DFT results

According to ωB97X-D3(BJ), the ligand redistribution ZrF₄(g) + SiH₂I₂(g) → ZrF₃I(g) + SiH₂FI(g) has a Zr-I distance (new bond in the first product) of 2.68 Å, a Zr-I Mayer bond order (new bond in the first product) of 1.08, a Hirshfeld charge on the Zr in the first product of 0.88 e, a Si-F distance (new bond in the second product) of 1.60 Å, a Si-F Mayer bond order (new bond in the second product) of 1.11 and a Hirshfeld charge on the Si in the second product of 0.39 e.